| formula | space group | method | result |
|---|---|---|---|
| Pt5Sn | C2/m | LDA | electronic DOS in a window of about ±0.2 eV centered on the Fermi energy 0.766 states/eV per atom |
| HfRh2Cu | P4/mmm | LDA | electronic DOS in a window of about ±0.2 eV centered on the Fermi energy 0.827 states/eV per atom; average Fermi velocity 3.057 10⁵ m/s |